When Mg4Te3S [Pmn21] is calculated with r2SCAN+rVV10, the G is 14.2 GPa, the Young's modulus is 38.4 GPa, the lateral contraction ratio ν is 0.35, the mass density is 3.51 g/cc, the bulk modulus (K) is 43.2 GPa and the AU is 0.14. We ran r2SCAN+rVV10 on monoclinic ordered La₄Sb₁.₅As₁.₅ [C2, #5] and found that its G is 30.8 GPa, its Young's modulus is 78.9 GPa, its lateral contraction ratio ν is 0.28, its mass density is 6.71 g/cc, its bulk modulus (K) is 59.3 GPa and its AU is 0.30. We ran DFT-r2SCAN on stannite copper cadmium germanium sulfide and found that its G is 29.8 GPa, its Young's modulus is 79.2 GPa, its lateral contraction ratio ν is 0.33, its mass density is 4.62 g/cc, its bulk modulus (K) is 77.2 GPa and its AU is 0.92. In the lab, Cu2CdGeS4 (orthorhombic, Pmn21) shows a density of 4.6067 g/cm³ (from X-ray cell). We ran DFT-r2SCAN on rhombohedral NaAuH₂ [R3̄m, #166] and found that its G is 9.1 GPa, its Young's modulus is 24.2 GPa, its lateral contraction ratio ν is 0.32, its mass density is 6.38 g/cc, its bulk modulus (K) is 20.7 GPa and its AU is 0.91. When monoclinic Bi₃Se₄Br [C2/m, #12] is calculated with r2SCAN+rVV10, the G is 16.2 GPa, the Young's modulus is 42.1 GPa, the lateral contraction ratio ν is 0.30, the mass density is 7.37 g/cc, the bulk modulus (K) is 33.5 GPa and the AU is 0.74. We ran DFT-r2SCAN on hexagonal Y₃Mg₃IrPdCu [P6̄, #174] and found that its G is 24.8 GPa, its Young's modulus is 67.1 GPa, its lateral contraction ratio ν is 0.35, its mass density is 6.14 g/cc, its bulk modulus (K) is 76.0 GPa and its AU is 0.46. We ran r2SCAN+rVV10 on InGeTe [R-3m] and found that its G is 18.8 GPa, its Young's modulus is 46.4 GPa, its lateral contraction ratio ν is 0.24, its mass density is 5.61 g/cc, its bulk modulus (K) is 27.6 GPa and its AU is 0.92. We ran DFT-r2SCAN on monoclinic Sr₃Zn₂Ga₂ [C2/m, #12] and found that its G is 19.4 GPa, its Young's modulus is 48.7 GPa, its lateral contraction ratio ν is 0.25, its mass density is 4.36 g/cc, its bulk modulus (K) is 32.7 GPa and its AU is 0.44. When orthorhombic Nb₂MnRh₃ [Cmmm, #65] is calculated with DFT-r2SCAN, the G is 86.8 GPa, the Young's modulus is 229 GPa, the lateral contraction ratio ν is 0.32, the mass density is 10.1 g/cc, the bulk modulus (K) is 205 GPa and the AU is 0.57. When Sc2HfZr6 [C2/m] is calculated with DFT-r2SCAN, the G is 42.3 GPa, the Young's modulus is 109 GPa, the lateral contraction ratio ν is 0.29, the mass density is 6.40 g/cc, the bulk modulus (K) is 84.7 GPa and the AU is 0.17. We ran DFT-r2SCAN on monoclinic La₃Zn₂Al₄ [C2/m, #12] and found that its G is 42.1 GPa, its Young's modulus is 103 GPa, its lateral contraction ratio ν is 0.22, its mass density is 4.97 g/cc, its bulk modulus (K) is 58.4 GPa and its AU is 0.99. We ran DFT-r2SCAN on Ir2CuZn [C2/m] and found that its G is 89.9 GPa, its Young's modulus is 241 GPa, its lateral contraction ratio ν is 0.34, its mass density is 15.8 g/cc, its bulk modulus (K) is 247 GPa and its AU is 1.1.